Calculated properties

Sr2CuZn (space group No. 160) was studied in r²SCAN+SOC, where its formation energy equals -0.15 eV/atom.
Within r²SCAN+D3(BJ), W4S3Se5 (space group No. 156) is found to have a formation energy of -0.75 eV/atom.
Within MACE-MPA-0 (machine-learned potential), YRu2AlSi (space group I4mm) is found to have a formation energy of -0.72 eV/atom.
HfCuAl (space group P-6m2) was studied in hybrid DFT (HSE06), where its formation energy equals -0.36 eV/atom.
Sc2AuIn (space group No. 123) was studied in PET-MAD-S 1.6 (machine-learned potential), where its formation energy equals -0.68 eV/atom.
Al3BP4 (space group No. 115) was studied in TM, where its formation energy equals -0.31 eV/atom.
Within DFT (PBEsol), HRhS2 (space group No. 31) (remark: doubtful: it includes the strain energy of another functional's geometry) is found to have a formation energy of -0.40 eV/atom.
Within r²SCAN+rVV10, Sn8SSe6Te (space group No. 65) (remark: doubtful: it includes the strain energy of another functional's geometry) is found to have a formation energy of -0.42 eV/atom.
Zr2In (space group No. 194) was studied in vdW-DF-cx, where its formation energy equals -0.30 eV/atom.
Within r²SCAN+D3(BJ)-ATM, ZnHgS2 (space group No. 31) is found to have a formation energy of -0.57 eV/atom.
Within DFT (PBEsol), SrCu2O4 (space group Pmna) is found to have a formation energy of -1.31 eV/atom.
Within DFT (r2SCAN), CoSnO2 (space group No. 194) is found to have a formation energy of -1.05 eV/atom.